Calculated properties

compound  case  theory  remark  C-Si Mayer bond order (extra bond between the reactants)  sum of Hirshfeld atomic charges Σq over the fragment from reactant 1 [e]
transition state of the gas-phase reaction Hf(CH3)2Cp2 + SiH(NH2)3 → HfH(CH3)2Cp + Si(NH2)3(cyclo[CHCHCHCHCH])  singlet path; second reactant: a molecular model of a hydride on nitride; surface modeled: silicon nitride  ωB97X-D3(BJ)  another of the model's groups binds in the highest saddle, which may lie too low  0.16  -0.04